Calculated properties

Co3Pd2 (P4/mmm)
functional: r2SCAN
atomic volume: 12.7 A^3/atom

AlPd2Cu (P4/mmm)
functional: HSE06
θ<sub>D</sub> from the mean sound velocity: 366.7 K

TlGaSTe (P3m1, #156), +3% biaxial strain in the (0001) plane
functional: HSE06+D3(BJ)
calculated VBM–CBM gap: 0.00 eV

YTaBi<sub>2</sub>O<sub>8</sub> (Imm2, #44)
functional: HSE06
remark: doubtful: it includes the strain energy of another functional's geometry
energy relative to the Cmmm ordering: -41.49 meV atom⁻¹

CsTcF<sub>6</sub> (R-3m, #166), -3% biaxial strain in the (0001) plane
functional: PBEsol
E<sub>strain</sub>: 3.193 meV atom⁻¹
mean in-plane stress σ<sub>∥</sub> (positive = tensile): -0.812 GPa

NbGe2 (Pnma)
functional: r2SCAN
mass per unit volume: 7.742 g/cm3
average nearest-neighbor distance: 2.639 angstrom
unit-cell parameter a: 6.476 angstrom
length of lattice vector b: 3.507 angstrom
unit-cell parameter c: 8.997 angstrom
average distance from the Nb site to its 9 nearest neighbors: 2.757 angstrom
measured: NbGe2 (CrSi2 type, P6222): density 8.2 g/cm³ (x-ray density)

Co<sub>2</sub>MgSi (Fm-3m, #225)
functional: PET-OMat-S (machine-learned potential)
atomic volume: 11.6 A^3/atom

ordered TiCl<sub>1.5</sub>Br<sub>1.5</sub> (Amm2, #38), +3% biaxial strain in the (010) plane, other dimensions held
functional: PBEsol+DMFT
largest persistent d-electron local moment in the paramagnet: 0.656 Bohr magnetons
max. d-shell μ<sub>inst</sub>: 1.453 Bohr magnetons
ratio of the quasiparticle effective mass to the band mass: 1.812

TiVCr<sub>2</sub>N<sub>4</sub> (Pmmm, #47)
functional: LAK
remark: doubtful: it includes the strain energy of another functional's geometry
ΔH<sub>f</sub>: -1.07 eV per atom

SeO<sub>2</sub> (selenium dioxide) (Pmc2<sub>1</sub>, #26)
functional: TASK
calculated VBM–CBM gap: 4.69 eV

ordered Ge<sub>0.125</sub>Si<sub>0.875</sub> (Cm, #8), +0.8% biaxial strain in the (010) plane
functional: r2SCAN
remark: doubtful
CBM effective mass: 0.27 m0

Na2MnSnO4 (P2/m), spins ferromagnetic
functional: r2SCAN-L
total magnetic moment per atom: 0.62 μB per atom

MgCd4S2Se3 (R3m)
functional: GW (G0W0@r2SCAN)
calculated VBM–CBM gap: 1.91 eV

PbMn<sub>2</sub>F<sub>6</sub> (P-31m, #162), spins ferromagnetic
functional: PBEsol0
largest local magnetic moment (spin contribution): 4.636 Bohr magnetons

Pb<sub>4</sub>SnSe<sub>3</sub>Te<sub>2</sub> (R-3m, #166)
functional: r2SCAN
atomic volume: 31.1 A^3/atom

Sc<sub>3</sub>Sb<sub>2</sub>Te (P-3m1, #164)
functional: HSE06
density of states N(E) averaged over approximately E<sub>F</sub> ± 0.2 eV: 0.315 states/eV per atom
Voigt–Reuss–Hill shear modulus: 42.66 GPa
Young's modulus (Voigt–Reuss–Hill average): 106.3 GPa
second-order elastic constant C<sub>11</sub>: 124.1 GPa
second-order elastic constant C<sub>12</sub>: 37.35 GPa
second-order elastic constant C<sub>13</sub>: 49.02 GPa

GaGeSb (P-3m1, #164)
functional: PET-MAD-S 1.6 (machine-learned potential)
lowest q = 0 optical phonon frequency ν<sub>opt</sub> (minus sign if imaginary): 43.54 cm-1

GaAl<sub>2</sub>P<sub>3</sub> (P3m1, #156), -0.8% uniaxial strain along [0001]
functional: HSE06
calculated VBM–CBM gap: 2.28 eV

C3Cl3N3 (C2/c), at 4 GPa
functional: r2SCAN+D3(BJ)
CBM effective mass: 2.23 m0

CoPd<sub>4</sub>Sn<sub>5</sub> (P4/mmm, #123)
functional: MACE-MPA-0 (machine-learned potential)
Voigt–Reuss–Hill shear modulus: 11.91 GPa
Young's modulus (Voigt–Reuss–Hill average): 34.22 GPa
second-order elastic constant C<sub>11</sub>: 122.4 GPa
second-order elastic constant C<sub>12</sub>: 75.53 GPa
second-order elastic constant C<sub>13</sub>: 75.93 GPa
second-order elastic constant C<sub>33</sub>: 110.0 GPa

ScB<sub>3</sub>N<sub>4</sub> (P-43m, #215)
functional: r2SCAN
VRH Poisson's ratio: 0.375
isotropic aggregate V<sub>P</sub>: 10.25 km s⁻¹
S-wave velocity of the polycrystalline material: 4.590 km s⁻¹
θ<sub>D</sub> from the mean sound velocity: 776.3 K

AsTe (Fm-3m, #225), +1% uniaxial strain along [001], other dimensions held
functional: PBEsol+SOC
density of states N(E) averaged over approximately E<sub>F</sub> ± 0.2 eV: 0.511 states/eV per atom
mean carrier speed at the Fermi energy: 15.00 10⁵ m/s
E<sub>strain</sub>: 1.113 meV atom⁻¹
stress along the uniaxial loading direction (positive for tension): 1.435 GPa

AuAgPd2In2 (P3m1)
functional: r2SCAN
atomic volume: 17.5 A^3/atom

GaAlNBi (Pmn2<sub>1</sub>, #31)
functional: r2SCAN
density of states N(E) averaged over approximately E<sub>F</sub> ± 0.2 eV: 0.281 states/eV per atom